Computed values

(010) YbH$_{2}$O$_{2}$Cl surface (P2$_{1}$/m), 7.0 Å thick film by DFT-PBEsol => surface energy γ 0.53 J/m2
AuCu2InSn4 (P-3m1), (11-20) surface, 10.8 Å film by BEEF-vdW => electronic density of states near the Fermi level (within about 0.2 eV) 0.437 states/eV per atom
Si2CGe (Pmm2), neutral Ge vacancy (site 2 of 3), 48-atom cell by DFT-PBEsol => electronic density of states near the Fermi level (within about 0.4 eV) 0.151 states/eV per atom
HfV$_{3}$In$_{2}$C$_{2}$ (hafnium vanadium indium carbide) (P3m1), (11$\bar{2}$0) surface plane, 6.1 Å thick film by r²SCAN+rVV10 => surface energy γ 2.41 J/m2